Calculated properties

r2SCAN on r2SCAN+rVV10 geometries predicts that the reaction Al-O + CH3OH → Al-OCH3 + H-O of one molecule with one Al-O bond in Al2O3 in non-crystalline form (reaction at one typical 1.91 Å bond, where the attacked Al has 5 O ligands and the departing O binds 4 Al at 91°, 92° and 156° to that bond) (remark: not checked against measurements; a learned potential made the glass; other bonds change too; the search is unsure in glasses with a metal; includes a lasting rearrangement of the glass) has an energy of the molecule beside the bond before it reacts (relative to the free gas and the empty glass) of 3.17 eV. PBE0-D3(BJ)/SMD//B3LYP-D4 predicts that the solution-phase oxidation by HO2⁻ of the Si–Si linkage in Si(SiH3)3–SiH3 (a cluster mimicking silicon, with water as solvent) (3 additional explicit water molecules, 1 M etchant, stepwise oxidation) (remark: this method missed its lab check) has a Gibbs energy barrier at 25 °C (largest rise from the reactants or any minimum reached first) of 47.3 kJ/mol and a log10 of the Eyring rate per bond in s⁻¹ (25 °C, 1 mol/L of etchant) of 4.5. r2SCAN+rVV10 gives an inhibitor layer of butanal (bound by butanal → C4H7O* + ½ H2) on clean Ru(0001) (in-plane cell area 1.57 nm²) (remark: this method missed its lab check on layers' densities and losses) a reaction energy per added molecule (from 0 to 0.6 per nm²) of -1.62 eV, a reaction energy per added molecule (from 0.6 to 1.3 per nm²) of -1.58 eV, a reaction energy per added molecule (from 1.3 to 1.9 per nm²) of -1.64 eV, a reaction energy per added molecule (from 1.9 to 2.5 per nm²) of -1.56 eV, a reaction energy per added molecule (from 2.5 to 3.2 per nm²) of -1.10 eV and a reaction energy per added molecule (from 3.2 to 3.8 per nm²) of -1.18 eV. optB88-vdW//rev-vdW-DF2 gives the formation of AlI* and N(CH3)2* from Al(N(CH3)2)I* on the Al-terminated (110) facet of γ-phase TiAl (remark: this method puts whole depositions too far uphill) a reaction energy (each species adsorbed separately) of 0.44 eV. r2SCAN+rVV10 predicts that a loss peak (mostly the Si-H stretch of SiH bonded to three Si) in the infrared difference spectrum (after less before, reacting groups only, field normal to the surface, 20 cm-1 line width) of the step SiHCl3(g) → SiCl3* + H* (at two bonded surface atoms (bare Si and bare Si)) on (110)-oriented silicon with hydrogen surface termination outside the reaction site (1.3 nm² per periodic cell) (remark: the product may have lower forms) has a harmonic wavenumber of 2141 cm-1. transition-state theory on HSE06-D3(BJ)//r2SCAN+rVV10 predicts that (cyclopentadienyl)tris(dimethylamido)hafnium adsorbed on a full inhibitor layer of iodoethane (bound by EtI → C2H5* + I*; 1.7 per nm²) on a-HfO2 with a surface OH coverage of 6.7 per nm² (in-plane cell area 1.19 nm²) (remark: not checked against measurements; one patch of a glass that a learned potential made; with estimated vibrations) has a Arrhenius activation energy of molecular desorption (250 °C) of 1.06 eV, a log10 of the rate constant of molecular desorption in s⁻¹ (150 °C) of 6.5, a log10 of the rate constant of molecular desorption in s⁻¹ (250 °C) of 8.9 and a log10 of the rate constant of molecular desorption in s⁻¹ (350 °C) of 10.6. DFT (PBEsol) predicts that cubic elemental lithium (Fm-3m, No. 225) has a lattice constant a of 4.3227 Å. As measured, it has a = 4.379 Å (β, fcc, low-temperature form). ωB97M(2)//PBE0-D3(BJ) predicts that the gas-phase reaction SnMe2F2 → SnMeF2 + Me has a bond dissociation enthalpy at 298 K of 295.0 kJ/mol. transition-state theory on rev-vdW-DF2//r2SCAN+rVV10 gives the reaction [C2H6N]* + Hf(MeCp)2Me(OMe) → Me* + [C2H6N]Hf(MeCp)2(OMe) (Hf(MeCp)2Me(OMe) = methoxo(methyl)bis(methylcyclopentadienyl)hafnium) at a full inhibitor layer of bis(dimethylamino)dimethylsilane (bound by SiMe2(NMe2)2 → SiC4H12N* + C2H6N*; 1.3 per nm²) on clean W(110) (A = 1.48 nm², P = 10 Pa) (remark: not checked against measurements; from a constrained structure, not a true saddle; the final products' energy is unknown; with estimated vibrations) a log10 of the net rate per site in s⁻¹, ignoring competing reactions (150 °C) of -27.9, a log10 of the net rate per site in s⁻¹, ignoring competing reactions (250 °C) of -23.5 and a log10 of the net rate per site in s⁻¹, ignoring competing reactions (350 °C) of -20.6. PBE0-D3(BJ)//ωB97X-D3(BJ) gives the gas-phase dissociation AlMe(SMe) → AlMe + SMe (remark: not checked against measurements) a bond dissociation energy at 0 K of 2.44 eV. r2SCAN+rVV10 predicts that a shorted metal-ferroelectric-metal structure of Pca2_1 Hf0.5Zr0.5O2(001) with Pd(111) as top and bottom electrodes (8 cation layers thick, ordered alloy, fcc Pd strained to match the film, abrupt interfaces, single domain, polarization relative to cubic fluorite) (remark: this method missed its lab check; the electrode is strained by up to 5.4%; includes any change in the interface's bonding) has a change in the electron barrier on polarization switching (pointing away from the electrode minus toward it) of -0.33 eV, a change in the electron barrier on polarization switching (pointing away from the electrode minus toward it, scaled to a thick film) of -0.29 eV and an effective screening length of -0.024 Å. DFT (r2SCAN) gives niobium at the Σ13 (431)[-111] symmetric tilt boundary of body-centered cubic Mo (most stable solute configuration, Γ = 1/1.01 atoms/nm²) a shortest Nb-Mo distance from the solute of 2.71 Å, a Bader charge of the Nb solute of 0.78 e and a Voronoi volume of the Nb solute of 18.2 Å³. HSE06-D3(BJ)//r2SCAN+rVV10 predicts that the reaction C6H6N* + H2O → aniline + OH* at a full inhibitor layer of aniline (bound by aniline + OH* → C6H6N* + H2O; 4.2 per nm²) on model native oxide of Cu: Cu2O(100), bridging OH coverage 5.6 per nm² (in-plane cell area 1.43 nm²) (remark: r2SCAN+rVV10 missed its lab check on layers' densities and losses; the gaseous product is hardly bound there) has a reaction energy (from the separated reactants to the adsorbed products) of 1.07 eV. optB88-vdW//r2SCAN+rVV10 gives the reaction SiMe3(NMe2) → C5H14NSi* + H* (by C-H scission; SiMe3(NMe2) = (dimethylamino)trimethylsilane) on bare CoSi2(111) with the surface stacking sequence Si/Co/Si (in-plane cell area 1.10 nm²) (remark: r2SCAN+rVV10 missed its lab check on barriers) an activation barrier (from the adsorbed state) of 0.68 eV and a transition-state energy (relative to the separated reactants) of -0.29 eV. r2SCAN+rVV10 predicts that t-HfO2:Mg (P42/nmc) with 3.12% Mg on the cation sublattice and 1.56% charge-compensating V_O on the O sublattice (epitaxially strained to the (111) plane of the polar phase at -2% biaxial strain, in its own lowest-energy orientation, single Hf31MgO63 SQS) (remark: the tetragonal cell is distorted, and is tetragonal only on average) has a density of 10.388 g/cm³ and an effective polar phonon frequency of 208 cm-1. ωB97M-V/SMD//B3LYP-D4 with no outer waters predicts that aqueous [Ta(HPO4)(OH)4(H2O)]⁻ (octahedral, singlet, ligand bound by 1 phosphoryl O, protonated at phosphoryl O; ligand, in any protonation state: phosphate) has a Wiberg bond order from Ta to the ligand's phosphoryl O of 0.68, a lowest Wiberg bond order from Ta to hydroxide of 0.72, a highest Wiberg bond order from Ta to hydroxide of 0.93 and a Wiberg bond order from Ta to water of 0.31. rev-vdW-DF2 gives NH2NH adsorbed on the Ni(111) surface a shortest bond from adsorbate N to surface Ni of 1.93 Å, a N-H bond length within the adsorbate of 1.03 Å and a N-N bond length within the adsorbate of 1.46 Å. PBE0-D3(BJ) gives the gas-phase reaction CH3NHCH2CH2N(CH3)CH3 → CH3NHCH2CH2NCH3 + CH3 (remark: not checked against measurements) a reaction enthalpy at 298 K of 302.2 kJ/mol and a reaction entropy at 298 K and 1 bar of 179 J/(mol K). unimolecular rate theory on ωB97M(2)//PBE0-D3(BJ) predicts that gaseous Al(iPr-amd)I2 (10 Pa in 100 Pa of N2, iPr-amd: N,N'-diisopropylacetamidinate) (remark: the same calculation in ωB97M-V missed its lab check on main-group rates) has a log10 of an upper bound on the total one-step unimolecular decomposition rate in s⁻¹ (100 °C) of -22.9, a log10 of an upper bound on the total one-step unimolecular decomposition rate in s⁻¹ (200 °C) of -14.1, a log10 of an upper bound on the total one-step unimolecular decomposition rate in s⁻¹ (300 °C) of -8.0, a log10 of an upper bound on the total one-step unimolecular decomposition rate in s⁻¹ (400 °C) of -3.7 and a temperature at which an upper bound on the total one-step unimolecular decomposition rate reaches 0.01 s⁻¹ of 450 °C. r2SCAN+rVV10 predicts that the 8-formula-unit anatase TiO2 cell containing 1 substitutional Y_Ti and 1 interstitial H_i (lowest in energy of the arrangements tried, cell shape and volume relaxed, space group P1) (remark: not checked against measurements) has a mean bond length of Ti of 1.940 Å, an effective coordination number of Ti of 5.7, a mean bond length of Y of 2.216 Å, an effective coordination number of Y of 5.8, a mean bond length of H of 0.972 Å and an effective coordination number of H of 1. scalar-relativistic r2SCAN gives a neutral Ge atom interacting with a neutral Sr atom in vacuum (energetically lowest electronic state obtained) an energy of the next electron configuration found above the lowest (2.2 Å apart) of 0.38 eV, an energy of the next electron configuration found above the lowest (2.4 Å apart) of 0.17 eV and an energy of the next electron configuration found above the lowest (2.6 Å apart) of 0.28 eV. ωB97X-D3(BJ) gives gaseous In(SiCl3)Cl2⁻ (doublet, anion of: dichloro(trichlorosilyl)indium) a In-Si distance of 2.608 Å, a In-Cl distance (center to ligand) of 2.423 Å, a Cl-In-Cl angle of 106 degrees and a Cl-In-Si angle of 106 degrees. PW6B95-D3(BJ)//ωB97X-D3(BJ) predicts that the reactant complex of the gas-phase protolysis MoO2Br2 + (CH3)3CNH2 → MoO2((CH3)3CNH)Br + HBr (singlet spin state) (remark: not checked against measurements) has an enthalpy at 298 K relative to the separated reactants of -78.1 kJ/mol. DD-RSH-CAM gives an interstitial chlorine atom (Cl_i) in CuAu-ordered Ga0.5Al0.5As (P-4m2, No. 115) (alloy with ordered site occupancies) a distance from the Cl atom to its nearest neighbour, Al (charge +1) of 2.20 Å and a distance from the Cl atom to its nearest neighbour, Al (charge -1) of 2.30 Å.